quartz (SiO2) (P3221), substitutional bismuth on the silicon site, charge 0, spin 1/2, about C1 symmetry, nucleus: Si with 4 O at 1.60 to 1.62 Å, 4.27 Å from the atom with the most spin / DD-PBE0 on HSE06 geometries / net spin on the atom (in its Voronoi cell) 0.004 electrons
cubic BN, complex of substitutional magnesium on the boron site and substitutional magnesium on the boron site, in its lowest form at each charge / r²SCAN (remark: the pair may not be bound; not checked against measurements) / relaxation volume (charge -2, Fermi level at the valence band top) 21.1 Å³ / relaxation volume (charge -2, Fermi level at the conduction band bottom) 20.0 Å³ / slope of the formation energy with tensile biaxial strain in the (001) plane (charge -2, Fermi level at the valence band top, minimum over orientations) -842 meV/% / slope of the formation energy with tensile biaxial strain in the (001) plane (charge -2, Fermi level at the valence band top, maximum over orientations) -745 meV/% / slope of the formation energy with tensile strain under uniaxial stress along [110] (charge -2, Fermi level at the valence band top, minimum over orientations) -426 meV/% / slope of the formation energy with tensile strain under uniaxial stress along [110] (charge -2, Fermi level at the valence band top, maximum over orientations) -324 meV/%
gaseous Fe(dmbd), name: (2,3-dimethylbutadiene)iron / G0W0@ωB97X-D3(BJ)//ωB97X-D3(BJ) (remark: not checked against measurements) / binding energy of occupied level 31 (counted from the highest, with levels of like energy grouped) 25.6 eV
aqueous cleavage of the Si-O bond of Si-OH at a bridgehead of the cage Si(OSiH2O)3SiH (a cluster model of SiO2) by water, 3 further explicit waters, in pure water, associative path / r2SCAN-D4/SMD//B3LYP-D4 (remark: this method missed its lab check) / Gibbs energy barrier at 25 °C (largest rise from the reactants or any minimum reached first) 74.3 kJ/mol / log10 of the Eyring rate per bond in s⁻¹ (25 °C, in pure water) -0.2
gaseous RhHCl3F / ωB97X-D3(BJ) (remark: a species has a lower, rearranged form) / dipole moment 2.08 D
MoSi2 (I4/mmm), Cl bound to the Si vacancy / RPBE on rescaled r2SCAN geometries (remark: not checked against measurements) / log10 of the vacancies per host atom needed to trap half of the Cl (100 °C) -86.3 / log10 of the vacancies per host atom needed to trap half of the Cl (400 °C) -48.0 / log10 of the vacancies per host atom needed to trap half of the Cl (800 °C) -30.1
SnCl2 + SiCl3 → SnCl + SiCl4 (abstraction, gas phase) / ωB97X-D3(BJ) / reaction entropy at 298 K and 1 bar -39.8 J/(mol K) / zero-point contribution to the reaction enthalpy 3.2 kJ/mol
amorphous In-Ga-Zn-O (In:Ga:Zn = 1:3:6), O atom (bonded to 1 Ga and 3 Zn; 2.99 Å from the defect) at interstitial H (charge -1; as a hydroxyl; nearest metals Zn at 2.3 Å, Zn at 2.5 Å, Ga at 2.6 Å, Ga at 2.6 Å and Zn at 2.7 Å) / HSE06 on r2SCAN geometries (remark: such values missed their lab check; a learned potential made the glass; it may ionize in a larger cell; metals trap two of the electrons, and in HSE06 such forms are almost never as stable as charge +1) / quadrupole coupling C_Q of ¹⁷O 2.78 MHz
gas-phase conversion of W(NH2)3Cl2 to W(NH2)4Cl via protonolysis by NH3 with release of HCl / PW6B95-D3(BJ)//ωB97X-D3(BJ) (remark: the same calculation in ωB97M-V missed its lab check on transition metals' reaction enthalpies; strong spin-orbit coupling is left out) / reaction enthalpy at 298 K 57.6 kJ/mol
W(110) slab with a p(2×1) array of O adatoms in threefold-coordinated hollows (½ monolayer), Cl atom (in Cl3Ti; bonded to Ti) of the adsorbed product of the step TiCl4 → TiCl3* + Cl*, coverage 0.88 per nm² / r2SCAN+rVV10 (remark: the product may have lower forms) / bond length Cl-Ti 2.22 Å / height above the adsorbate-free surface's top heavy atom 3.3 Å
HCOOH(a) → HCO(a) + OH(a) on chlorine-precovered molybdenum (321) at 7.2 Cl nm⁻², 1.11 nm² cell / r2SCAN+rVV10//rev-vdW-DF2 (remark: not checked against measurements; the layer rearranges into a higher form than its reference, and a lower one may exist) / reaction energy (each species adsorbed separately) -1.58 eV
SiO2 on fully strained Si0.5Ge0.5(001) (a∥ = a_Si), Si dangling bond (backed by two Si and one Ge, a centre of the Pb family) with added F near the interface, 0.9 Å into the Si0.5Ge0.5 from interface 1 / HSE (remark: one site in one model; one charge is only metastable; a lower structure may be missing; the passivant doesn't stay bonded at the defect; the defect moves or rebonds away from this site; its rebonding leaves an atom further out short of a bond; this method missed its lab check) / transition level above valence band of Si0.5Ge0.5 (0/-1) 2.30 eV
GaN(0001) with 75% OH and 25% H2O on the top-layer Ga sites, C atom (in C6H8N, which has no bond to the surface; bonded to 2 C and N) of reacted aniline (turned into C6H8N (with H from the slab, with no bond to the surface)), coverage 0.95 per nm² / r2SCAN+rVV10 (remark: the slab has an unscreened polarization field; the surface is metastable, as it has a lower form; other products may be lower) / bond length C-C 1.39 Å / bond length C-N 1.44 Å / height above the adsorbate-free surface's top heavy atom 2.9 Å
Br/InP(110) with 1.4 Br atoms nm⁻² adsorbed on the originally clean surface, 1.47 nm² cell / r2SCAN+rVV10 / number of broken back bonds in the cell 0
CH3OH adsorbed on Ir(111) precovered with 2.9 CH2CHCH2 per nm², 1.03 nm² cell / RPBE//rev-vdW-DF2 (remark: the same calculation in rev-vdW-DF2 missed its lab check on clean surfaces; it binds differently on the clean surface) / change in adsorption energy from the clean surface (positive if weaker) 0.15 eV
t-phase Hf0.5Zr0.5O2 (space group P42/nmc) with 3.12 cation% Mg and 6.25 cation% Ta, stress-free, one quasi-random Zr15Hf14Ta2MgO64 cell / HSE (remark: the same calculation in r2SCAN+rVV10 missed its lab check; the tetragonal cell is distorted, and is tetragonal only on average; functionals disagree widely) / mean static permittivity (at fixed strain) 39.3 / lowest principal static permittivity (at fixed strain) 19.0 / middle principal static permittivity (at fixed strain) 45.9 / highest principal static permittivity (at fixed strain) 53.0
(CH3)2NNH2 adsorbed on the Co (0001) facet / detailed balance with unit sticking on r2SCAN+rVV10//rev-vdW-DF2 (remark: the same calculation in rev-vdW-DF2 missed its lab check on binding energies) / log10 of the desorption rate constant in s⁻¹ (200 °C) 2.5 / log10 of the desorption rate constant in s⁻¹ (300 °C) 5.1 / log10 of the desorption rate constant in s⁻¹ (400 °C) 6.9
amorphous In-Ga-Zn-O (In:Ga:Zn = 10:1:1), Zn atom (bonded to 4 O; 3.82 Å from the defect) at an O vacancy holding two H (charge +2; as one H on metal and a hydroxyl; the missing O was bonded to 3 In and 1 Ga; nearest metals Ga at 1.8 Å, In at 2.2 Å, In at 2.5 Å, In at 2.8 Å and In at 3.6 Å) / r²SCAN (remark: such values missed their lab check; a learned potential made the glass; includes a lasting rearrangement of the glass) / quadrupole coupling C_Q of ⁶⁷Zn 26.7 MHz / field-gradient asymmetry η 0.62
aqueous Si-N acid hydrolysis of SiF3-N(SiH3)2 (SiN cluster model) with H3O⁺, no further explicit waters, etchant at 1 mol/L, associative path / r2SCAN-D4/SMD//B3LYP-D4 (remark: this method missed its lab check; with so few waters the separated reactants lie too high, so the etchant seems too reactive) / Gibbs energy of the reactant complex relative to the separated reactants (25 °C) 30.2 kJ/mol / Gibbs energy of the first transition state relative to the separated reactants (Si-O forms, 25 °C) 51.0 kJ/mol / Gibbs energy of the intermediate relative to the separated reactants (adduct, 25 °C) 16.6 kJ/mol / Gibbs energy of the second transition state relative to the separated reactants (Si-N breaks and H transfer, 25 °C) 90.0 kJ/mol / Gibbs energy of the product complex relative to the separated reactants (25 °C) -45.6 kJ/mol
BP (F-43m) with S on 3.12% of the P sites (1.3×10²¹ cm⁻³), periodic array of neutral dopants, at the undoped r2SCAN lattice, no spin-orbit coupling / r²SCAN (remark: not checked against measurements) / shift of the valence band edge on doping (aligned at the host's cores) -0.081 eV / spectral weight kept by the valence band edge 99 % / share of the valence band edge on S 1.1 % / shift of the conduction band edge on doping (aligned at the host's cores) -0.089 eV / spectral weight kept by the conduction band edge 98 % / share of the conduction band edge on S 4.2 %
Pt(MeCp)Me3 adsorbed on hydroxylated monoclinic HfO2(001), with 7.6 bridging OH per nm², coverage 0.95 per nm², intact / r2SCAN+rVV10 (remark: not checked against measurements) / adsorption energy (negative if bound) -0.86 eV
(100) surface of silicon, initially bare with p(2×2) buckled dimers, after addition of 10.2 chlorine atoms per square nanometer, one impact of a neutral 15 eV Ar atom, incident along the normal, aimed at a point 0.1 Å from the highest Si atom, on a line that passes 1.85 Å from Cl 1.0 Å above the top and 0.10 Å from Si at the top, slab at 0 K, depths below the host's highest atom, negative above it / r2SCAN molecular dynamics (remark: one trajectory, not a mean) / gain in potential energy (at 1.3 fs) -0.02 eV / gain in potential energy (at 8.9 fs) 0.09 eV / gain in potential energy (at 16.7 fs) 0.95 eV / gain in potential energy (at 24.9 fs) 4.28 eV / gain in potential energy (at 35.9 fs) 9.31 eV / gain in potential energy (at 38.4 fs) 9.31 eV
ZnGaInO4 (P2/m), complex of substitutional tungsten on the indium site and substitutional magnesium on the zinc site, Ga and Zn ordered in rows, charge +1, spin 1, on the In site with 6 O at a mean 2.19 Å, about C1 symmetry, nucleus: In with 6 O at 2.15 to 2.23 Å, 3.32 Å from the atom with the most spin / DD-PBE0 on HSE06 geometries (remark: sensitive to the k-mesh) / quadrupole coupling eQVzz/h of ¹¹⁵In 150 MHz / net spin on the atom (in its Voronoi cell) 0.018 electrons
clean NiAl(110), ordered monolayer of the carboxylic acid C7H5F9O2 (R-COOH → RCOO* + ½ H2, R = 1H,1H,2H,2H-perfluorohexyl), 3.46 molecules per nm², 2 per cell / optB88-vdW on rev-vdW-DF2 geometries (remark: not checked against measurements; noisy by about 0.05 eV) / work function of the uncoated surface 4.89 eV